First-principles data

Calculations on the neutral point defect Vac_{Ga} in GaScN2 (Pmmn) (supercell size: 32 atoms) with PBEsol yield a calculated widest gap near the Fermi level of 1.503 eV and a calculated gap between filled and empty levels of 0.000 eV.